Calculations on CH3COOH(ads) on clean Cu(111) (associative (non-dissociative) adsorption at 1.14 nm⁻²) with vdW-DF2 yield a shortest bond from adsorbate O to surface Cu of 2.33 Å.